DFT (r2SCAN) predicts that a neutral Y-on-Li antisite (site 1 of 2) in Li2LaYTe4 in P2/m (32-atom cell) has an average displacement of first-nearest-neighbor atoms away from the defect site of -0.030 angstrom and a largest displacement magnitude among host-lattice atoms of 0.104 angstrom. DFT (r2SCAN) predicts that an In-for-Ge substitution (In_Ge) in beta-Ge₂Mo in I4/mmm (1 in every 18 substituted) has a density of electronic states g(E) within roughly 0.4 eV on either side of the Fermi level of 0.258 states/eV per atom. hybrid DFT (HSE06) gives In substituting for Hg in Sr2HgO2Br2 in C2/m (1 in 4) (remark: doubtful: two programs disagree under PBEsol) a ΔE_sub of 0.33 eV. DFT (r2SCAN) gives Pd₃Se₂Te₂ in Cm an E_f of -0.33 eV/atom. MS1 predicts that a thin film exposing the (110) face of SrTl (around 8 angstroms thick, outermost strontium swapped out for lithium) has a density of electronic states g(E) within roughly 0.2 eV on either side of the Fermi level of 0.691 states/eV per atom. DFT (r2SCAN) predicts that Cr3Si-type Nb₃Sb (remark: doubtful: the average over energy may be far from the value at the Fermi level itself, and can even change the other way) has a density of electronic states g(E) within roughly 0.4 eV on either side of the Fermi level of 0.661 states/eV per atom. DFT (LDA) predicts that neutral H in an interstitial position (Hᵢ) in Heusler AlCo₂Nb in Fm3̄m (relative to the pure elements, supercell of 32 atoms) (remark: doubtful: it includes the strain energy of another functional's geometry) has a defect formation enthalpy ΔHf of 0.00 eV. HSEsol gives a CaNi₄Sn₂(1 0 1) slab in I4/mcm (film thickness 10.9 Å) a work function Φ of 3.97 eV.